Calculated properties

crystal  symmetry  theory  result
MgNiIrZn  F4̄3m  r2SCAN  unscreened plasma frequency 5.86 eV; RMS Fermi velocity 6.82 ×10⁵ m/s; λ × ρ_0 10.6 ×10⁻¹⁶ Ω m²
TiTaGeC  P6̄m2  r2SCAN  shear modulus 75.0 GPa; E-modulus 199 GPa; ν 0.33; crystallographic density D_x 9.52 g/cm^3; inverse volume compressibility 190 GPa; universal anisotropy index A^U 1.7
SrPd2ZnAl  I-4m2  r2SCAN  EFG tensor eigenvalue V_zz for Al -0.68 ×10²¹ V/m²; EFG asymmetry parameter η at the Al site 0.00; magnitude of e²qQ/h at the Al site 2.42 MHz; highest Al NQR frequency 0.726 MHz
Mg₃ZnO₄  P4/mmm  r2SCAN  Pugh's ratio B/G 1.47; longitudinal sound velocity 8.60 km/s; transverse speed of sound 5.14 km/s; Debye-averaged speed of sound 5.68 km/s; Θ_D 802 K; theoretical minimum κ_L 2.4 W m-1 K-1
K₂PuAl₂Sb₄  C2/m  r2SCAN+rVV10  m*_DOS (electrons) 2.6 m₀; N_c at room temperature 1e+20 cm⁻³; separation between the lowest conduction band and the next one of the same spin 0.19 eV; m_h* 1.2 m₀; density of states effective mass of holes 5.2 m₀; effective density of states for holes at room temperature 3e+20 cm⁻³
Ba₂YF₇  Pnma  HSE06  theoretical electronic band gap 8.27 eV
Gd₃BiO₃  C2/m  r2SCAN  E(VB) − E(VB−1) in the spin channel of the valence-band maximum 0.02 eV
Y₃MgAgAu₂Ga₂  Amm2  r2SCAN  Y 4d projected DOS at the Fermi level (states/eV per Y atom) 0.76; Ag 4d projected DOS at the Fermi level (states/eV per Ag atom) 0.046; Au 5d projected DOS at the Fermi level (states/eV per Au atom) 0.065; Ga 4s projected DOS at the Fermi level (states/eV per Ga atom) 0.033; Ga 4p projected DOS at the Fermi level (states/eV per Ga atom) 0.48
SrAgScSe₂S  Cmcm  r2SCAN  Pugh's ratio B/G 1.89; longitudinal sound velocity 4.33 km/s; transverse speed of sound 2.41 km/s; Debye-averaged speed of sound 2.68 km/s; Θ_D 281 K; theoretical minimum κ_L 0.63 W m-1 K-1
AgGaSeS  Cc  r2SCAN  electron effective mass along a direction 22° from the reciprocal axis c* 0.14 m₀; effective electron mass at 22° to the a direction 0.16 m₀; electron effective mass along [010] 0.16 m₀
Sr₃La₂N₄  C2/m  r2SCAN  Pugh's ratio B/G 1.71; longitudinal sound velocity 4.16 km/s; transverse speed of sound 2.38 km/s; Debye-averaged speed of sound 2.65 km/s; Θ_D 283 K; theoretical minimum κ_L 0.64 W m-1 K-1
La₃Au₈Sn₃  Immm  r2SCAN  absorptive part of the interband relative permittivity at 0.5 eV 76; absorptive part of the interband relative permittivity at 0.75 eV 64; absorptive part of the interband relative permittivity at 1 eV 53; absorptive part of the interband relative permittivity at 1.25 eV 48; absorptive part of the interband relative permittivity at 1.5 eV 37; absorptive part of the interband relative permittivity at 2 eV 17
AgPtAuO₄  Imma  r2SCAN  nearest-neighbour Pt–O distance 2.01 Å; nearest-neighbour Au–O distance 2.07 Å; nearest-neighbour Ag–O distance 2.23 Å
Hf3GeP2  Immm  r2SCAN  average interband ε₂ between 800 and 2500 nm 21
Sr₃OSe₂  C2/c  r2SCAN+rVV10  V/N 27.4 A^3/atom
BaCaTe₂  Pmmn  r2SCAN+rVV10  shear modulus 21.4 GPa; E-modulus 53.6 GPa; ν 0.25; crystallographic density D_x 4.78 g/cm^3; inverse volume compressibility 36.3 GPa; universal anisotropy index A^U 1.1